- cubic MnNi7 [Fm-3m, No. 225]: GGA-PBEsol volume 10.6 Å³ per atom